## Zn-site-doped ZnO (P63mc, [Mo]/([Mo]+[Zn]) = 6.25%, N_Mo = 2.6×10²¹ cm⁻³), periodic arrangement of neutral dopant atoms, cell size and shape as in the undoped r2SCAN bulk
r2SCAN meta-GGA results
remark: the same calculation in HSE06 missed its lab check
change in optical m* on switching on spin-orbit coupling for the pristine host in the rigid-band approximation (RBA) at the same n-type carrier density: 0.0 %

## B-doped SiGe (F-43m, 3.7×10²⁰ cm⁻³, 1.56% of Si sites substituted), chemically ordered alloy, periodic neutral impurities, r2SCAN lattice of the undoped host
r2SCAN meta-GGA results
remark: the same calculation in HSE06 missed its lab check
relative spin-orbit correction to the hole conductivity mass (host bands held rigid, equal hole density): 14 %

## 2H-MoSe2 (P63/mmc) with Re on 3.12% of the Mo sites (5.0×10²⁰ cm⁻³), bulk layered crystal, periodic array of neutral dopants, at the undoped r2SCAN+rVV10 lattice
r²SCAN on r²SCAN+rVV10 geometries results
remark: the same calculation in HSE06 missed its lab check
change in optical m* on switching on spin-orbit coupling for the pristine host in the rigid-band approximation (RBA) at the same n-type carrier density: -1 %

## Si (Fd-3m) doped with 1.56 at.% substitutional In (7.7×10²⁰ cm⁻³), periodic arrangement of neutral dopant atoms, cell size and shape as in the undoped r2SCAN bulk
r2SCAN meta-GGA results
remark: the same calculation in HSE06 missed its lab check
relative spin-orbit correction to the hole conductivity mass (host bands held rigid, equal hole density): 2 %

## Si3Ge (P-4m2) with Sb on 2.08% of the Ge sites (2.5×10²⁰ cm⁻³), ordered alloy, periodic array of neutral dopants, at the undoped r2SCAN lattice
r2SCAN meta-GGA results
remark: the same calculation in HSE06 missed its lab check
change in optical m* on switching on spin-orbit coupling for the pristine host in the rigid-band approximation (RBA) at the same n-type carrier density: 0.0 %

## SiGe (F-43m) with Tl on 3.12% of the Si sites (7.3×10²⁰ cm⁻³), ordered alloy, periodic array of neutral dopants, at the undoped r2SCAN lattice
r2SCAN meta-GGA results
remark: the same calculation in HSE06 missed its lab check
relative spin-orbit correction to the hole conductivity mass (host bands held rigid, equal hole density): 8 %

## Nb-doped SnO<sub>2</sub> (P42/mnm, 6.25% of Sn sites substituted, 1.7×10²¹ cm⁻³), periodic arrangement of neutral dopant atoms, cell size and shape as in the undoped r2SCAN bulk
r2SCAN meta-GGA results
remark: the same calculation in HSE06 missed its lab check; dopant states pin the Fermi level, so the carrier count is an estimate
change in optical m* on switching on spin-orbit coupling for the pristine host in the rigid-band approximation (RBA) at the same n-type carrier density: 0.0 %

## F-43m SiGe with [Ga_Si] = 1.5×10²¹ cm⁻³ (6.25% of Si sites), chemically ordered alloy, periodic neutral impurities, r2SCAN lattice of the undoped host
r2SCAN meta-GGA results
remark: the same calculation in HSE06 missed its lab check
relative spin-orbit correction to the hole conductivity mass (host bands held rigid, equal hole density): 5 %